Calculated properties

When a Si atom (in CH3Cl2Si; bonded to C and 2 Cl, and to Rh of the surface) of reacted SiMeCl3 (split into CH3Cl2Si (on Rh) and Cl (on Rh)) on pristine rhodium (111) substrate (adsorbed at an areal density of 1.01/nm²) is calculated with r2SCAN on r2SCAN+rVV10 geometries (remark: other products may be lower), the Si Bader charge (ground state) is 2.31 e, the Bader charge of Si with the core hole (hole charge included) is 1.30 e and the Bader electron gain ΔN of the adsorbate in response to core ionization (overestimates the transferred charge) is 1.26. When substitutional Si on the Ti site in amorphous Ti<sub>47</sub>N<sub>33</sub>O<sub>20</sub> (averaged over sites) is calculated with r2SCAN (remark: a learned potential made the glass), the q<sub>Bader</sub>(Si) is 2.48 e, the volume enclosed by the zero-flux surfaces around Si is 6.0 Å^3, the magnetic moment of the silicon atom, m(Si) is 0.0 Bohr magnetons and the NN distance around Si is 1.75 Å. We ran r2SCAN on r2SCAN+rVV10 geometries on a Si atom (bonded to 2 H and 2 N, and to Si of the surface) of intact adsorbed SiH2(NMe2)2 on unpassivated silicon (100) in the p(2×2) tilted-dimer structure (adsorbed at an areal density of 0.85/nm²) (remark: partly dissociated, with a bond stretched by over 18%) and found that its Si Bader charge (ground state) is 1.87 e, its Bader charge of Si with the core hole (hole charge included) is 0.90 e and its Bader electron gain ΔN of the adsorbate in response to core ionization (overestimates the transferred charge) is 0.78. When a surface Si atom (bonded to 4 O; 0.6 Å below the surface's top heavy atom; one of 14 alike) of bare α-quartz SiO2(0001), closed by siloxane bridges is calculated with r2SCAN on r2SCAN+rVV10 geometries, the Si Bader charge (ground state) is 3.22 e, the Bader charge of Si with the core hole (hole charge included) is 3.50 e and the max–min spread in initial-state Si 2p3/2 chemical shifts among like atoms is 0.05 eV. When Si on N's site at the prismatic stacking fault on (11-20) in aluminum nitride (space group #186) (1/2[1-101] shift, net charge -1 in units of the elementary charge) is calculated with r2SCAN, the silicon Bader net charge at the nearest site to the fault plane is -2.82 e, the nearest-neighbour distance of Si at the site closest to the fault plane is 2.206 Å, the Bader charge on Si in the bulk-like region far from the fault is -2.84 e and the Si nearest-neighbour distance far from the fault plane is 2.196 Å. We ran r2SCAN on r2SCAN+rVV10 geometries on a Si atom (in Cl4Si2; bonded to 2 Cl and Si, and to O of the surface; one of 2 alike) of reacted Si2Cl6 (split into Cl4Si2 (on Hf and O) and 2 × Cl (on Hf)) on clean m-HfO<sub>2</sub>(-111) (adsorbed at an areal density of 0.76/nm²) (remark: other products may be lower) and found that its Si Bader charge (ground state) is 2.47 e, its Bader charge of Si with the core hole (hole charge included) is 1.69 e, its Bader electron gain ΔN of the adsorbate in response to core ionization (overestimates the transferred charge) is 0.31 and its max–min spread in initial-state Si 2p3/2 chemical shifts among like atoms is 0.28 eV. When technetium at the silicon position (Tc<sub>Si</sub>) in β-silicon nitride (space group #176) (charge -1, atom: Si with 4 N at 1.66 to 1.76 Å, 3.0 Å from the defect) is calculated with r2SCAN, the net Bader charge on Si in the ground state is 3.09 e and the defect-induced change in the Bader charge on silicon is 0.01 e. When aluminum at the silicon position (Al<sub>Si</sub>) in zirconium silicate (space group #141) (charge -1, atom: Si with 4 O at 1.62 to 1.63 Å, 3.6 Å from the defect) is calculated with r2SCAN, the net Bader charge on Si in the ground state is 3.18 e and the defect-induced change in the Bader charge on silicon is -0.01 e.